First-principles data

DFT (PBE) predicts that a neutral Sn-on-Mg antisite (site 1 of 2) in Mg2SnSiN4 (I-4) (32-atom cell, from the pure elements) (remark: doubtful: it includes the strain energy of another functional's geometry) has a ΔEf of 5.13 eV.